DFT results

Task: estimate the optB86b-vdW result for RuRh2Co2Al5 (space group Cm) (remark: doubtful: it includes the strain energy of another functional's geometry).
Answer: E_form -0.82 eV/atom

Task: estimate the rev-vdW-DF2 result for Sn2GeSe6 (space group C2/m).
Answer: E_form -0.25 eV/atom